alpha-cristobalite GeO2 [P41212], (001) surface, 7.3 Å film / DFT (PBEsol) / electron affinity (EA): 6.0 eV